Simulation summary

Within EAM (force field), Co₃Ni₃Cu₂ in Pmm2 (superlattice with a 1 + 1 repeat) is found to have a volume of 11.3 Å³ per atom.